DFT results

formula  space group  case  method  remark  result
trigonal CaMg2P2  #164  holes in the valence band  r2SCAN + SOC  -  Seebeck coefficient at 600 K (doping 1e+18 per cm³) 572 μV/K; Seebeck coefficient at 600 K (doping 1e+19 per cm³) 377 μV/K; Seebeck coefficient at 600 K (doping 1e+20 per cm³) 208 μV/K; Seebeck coefficient at 600 K (doping 1e+21 per cm³) 95 μV/K
tetragonal MnGe2O6  #136  at 600 K  r2SCAN+U  -  frequency below which heat is carried (50%) 123 cm-1; frequency below which heat is carried (90%) 291 cm-1
monoclinic LiH3As2O7  #12  -  HSE06 hybrid DFT  -  electronic permittivity 2.65; refractive index 1.63; birefringence 0.050; reflectance below the gap 0.057; electronic polarisability 11.3 Å³ per formula unit
monoclinic BaSnO2  #14  holes in the valence band  HSE06 + SOC  -  Seebeck coefficient at 300 K (doping 1e+18 per cm³) 540 μV/K; Seebeck coefficient at 300 K (doping 1e+19 per cm³) 342 μV/K; Seebeck coefficient at 300 K (doping 1e+20 per cm³) 154 μV/K; Seebeck coefficient at 300 K (doping 1e+21 per cm³) 40 μV/K
rhombohedral In7Te10  #155  conduction-band electrons  r2SCAN + SOC  The undoped crystal's own electrons and holes change the coefficient by 10 μV/K or more up to 10¹⁸ per cm³ at 900 K, and the second set's often at heavier doping and lower temperature too. Those values hang on the gap, and on giving electrons and holes the same relaxation time. r2SCAN usually makes a gap too narrow. In the DFT code and without spin-orbit coupling, HSE06 gives these bands a gap of 1.72 eV  Seebeck coefficient at 900 K (doping 1e+18 per cm³) -681 μV/K; Seebeck coefficient at 900 K (doping 1e+19 per cm³) -509 μV/K; Seebeck coefficient at 900 K (doping 1e+20 per cm³) -311 μV/K; Seebeck coefficient at 900 K (doping 1e+21 per cm³) -111 μV/K
Cd2SiO4  Fddd  -  r2SCAN meta-GGA  without LO-TO splitting  highest zone-center phonon frequency 935 cm⁻¹
Ge2V2O7  C2/c  -  r2SCAN+U  without LO-TO splitting  highest zone-center phonon frequency 919 cm⁻¹
tetragonal Rb2UO4 (rubidium monouranate)  #139  at 600 K  r2SCAN meta-GGA  -  lattice thermal conductivity within one 100 nm grain (a) 2.0 W/(m K); lattice thermal conductivity within one 100 nm grain (b) 2.0 W/(m K); lattice thermal conductivity within one 100 nm grain (c) 0.86 W/(m K)
tetragonal Ag2GaBS4  #82  conduction-band electrons  HSE06 + SOC  -  Seebeck coefficient at 600 K (doping 1e+18 per cm³) -394 μV/K; Seebeck coefficient at 600 K (doping 1e+19 per cm³) -205 μV/K; Seebeck coefficient at 600 K (doping 1e+20 per cm³) -68 μV/K
half-Heusler YAuPb  -  conduction-band electrons  HSE06 + SOC  -  Seebeck coefficient at 300 K (doping 1e+18 per cm³) -31 μV/K; Seebeck coefficient at 300 K (doping 1e+19 per cm³) -36 μV/K; Seebeck coefficient at 300 K (doping 1e+20 per cm³) -65 μV/K; Seebeck coefficient at 300 K (doping 1e+21 per cm³) -35 μV/K
orthorhombic Na2GeO3 (sodium metagermanate)  #36  at 600 K  r2SCAN meta-GGA  -  frequency below which heat is carried in 100 nm grains (50%) 73 cm-1; frequency below which heat is carried in 100 nm grains (90%) 233 cm-1
tetragonal FeGa2Se4  #111  -  r2SCAN meta-GGA  without LO-TO splitting  highest zone-center phonon frequency 270 cm⁻¹
hexagonal Ca2Mg2CuP3  #194  at 600 K  r2SCAN meta-GGA  -  frequency below which heat is carried in 100 nm grains (50%) 98 cm-1; frequency below which heat is carried in 100 nm grains (90%) 210 cm-1
monoclinic Cu2ZnSiSeS3  #8  -  r2SCAN meta-GGA  -  highest phonon frequency 515 cm-1; highest longitudinal phonon frequency at gamma 515 cm-1; mean phonon frequency 221 cm-1; Debye temperature of the mean phonon frequency 424 K; widest phonon gap 89 cm-1; zero point energy 41.1 meV/atom
α-PbO2-type SnO2  Pbcn  at 300 K  r2SCAN meta-GGA  -  frequency below which heat is carried (50%) 81 cm-1; frequency below which heat is carried (90%) 217 cm-1
monoclinic La2AlN3  #15  -  r2SCAN meta-GGA  -  highest mode slope 7.3 cm-1/GPa; highest mode Gruneisen parameter 1.09; least Gruneisen parameter of modes from 50 cm-1 0.51; bulk modulus 131 GPa